Simulation summary

1. amorphous HfO2 bearing 6.7 fluorine atoms per square nanometer, MoOCl4 adsorbed, lateral cell area: 1.19 nm²: optB88-vdW//r2SCAN+rVV10 (remark: not checked against measurements; one patch of a glass that a learned potential made; the slab has a lower form) energy of molecular adsorption, with negative values meaning bound -1.55 eV